## As4BeGa2Ge (I-4, no. 82)
r2SCAN+rVV10 results
bulk modulus: 77 GPa

## GeLa2Se (I4_1/amd, no. 141)
r2SCAN results
bulk modulus: 63 GPa

## Ge7Ir3 (Im-3m, no. 229)
r2SCAN results
bulk modulus: 163 GPa

## AgO6TaTe (P312, no. 149)
r2SCAN results
bulk modulus: 81 GPa

## Ta4NbRe5 (Pm)
r2SCAN results
bulk modulus: 286 GPa

## Ge2Mo3Si4 (P4/nmm, no. 129)
r2SCAN results
bulk modulus: 190 GPa

## Au3CaCu4O12 (Im-3, no. 204)
r2SCAN results
bulk modulus: 185 GPa

## BeLiMgScSe5Zn (P1, no. 1)
r2SCAN results
bulk modulus: 56 GPa

## FeMg2O14P4Ru (P-1, no. 2)
r2SCAN+rVV10 results
bulk modulus: 127 GPa

## TbIrSi (Pnma)
r2SCAN results
bulk modulus: 151 GPa

## Ni2SbTe (P-3m1, no. 164)
r2SCAN results
bulk modulus: 35 GPa

## HgZrO3 (Pnma)
r2SCAN results
bulk modulus: 169 GPa

## ordered Os2Ge0.5Si2.5 (P2_12_12, no. 18)
r2SCAN results
bulk modulus: 235 GPa

## Ba9Nb7F53 (P1)
r2SCAN results
bulk modulus: 40 GPa

## Ba3H12K2Mg2 (R-3m, no. 166)
r2SCAN results
bulk modulus: 29 GPa

## Cu7Zr16N16Se12 (Pm)
r2SCAN results
bulk modulus: 140 GPa